Simulation summary

At the r²SCAN level, Si-III shows an E − E(diamond structure) of 186.5 meV per atom.
According to LDA (VWN), fcc Sn (remark: doubtful: it includes the strain energy of another functional's geometry) has an E − E(diamond structure) of 23.29 meV per atom.
According to GGA-PBEsol, Ge (Cmcm) has an E − E(diamond structure) of 88.78 meV per atom.
At the PET-OMat-S (machine-learned potential) level, rhombohedral graphite (C) (R-3m) (started as C2/m) (remark: doubtful: it includes the strain energy of another functional's geometry) shows an E − E(diamond structure) of -95.54 meV per atom.